First-principles data

Crystal	Case	Theory	new Al-O bond length in the product [Å]	new H-O bond length in the product [Å]
SiO₂(101) (α-cristobalite, 4.9 single silanols/nm²)	reaction O-AlMeCl* + H2O2 → O-AlCl(OOH)* + CH4 (co-reactant's ligand exchange; following O-H* + AlMe2Cl → O-AlMeCl* + CH4; the grafted Al is bonded to one O and one OH of the surface), 1.63 nm² surface cell	r²SCAN+rVV10	1.77	0.98